DFT results

Within r2SCAN+rVV10, the PtS2(1L)/Al2Te3(1L) stack (polar Al2Te3, α-In2Se3 prototype) (2×2 on √3×√3 cells, rotated by 30°, the polar layer strained to fit) (remark: not checked against measurements) is found to have a biaxial strain of the α-In2Se3-type Al2Te3 layer of -0.29 %, a lone α-In2Se3-type Al2Te3 layer potential step magnitude on this lattice of 1.438 V and a PtS2 layer strain (biaxial) of 0.00 %.